crystal  space group  system  theory  result
V9W(010) slab  P2_1/m, No. 11  8.4 Å film  DFT (PBEsol)  density of states within about 0.2 eV of the Fermi level 1.430 states/eV per atom
Cs2Rb2OBr2  I4/mmm, No. 139  -  DFT (r2SCAN)  energy of mixing from Rb4OBr2 and Cs4OBr2 in the I4/mmm structure -30.34 meV/atom